First-principles data

1. In at the Σ17 (530)[001] symmetrical tilt grain boundary in body-centred cubic Mo, Mo substitutional site, 2.6 Å off the boundary plane, 1 solute/0.87 nm²: r2SCAN meta-GGA (remark: this method missed its lab check) segregation energy from a substitutional site in bulk Mo (negative if bound) 0.09 eV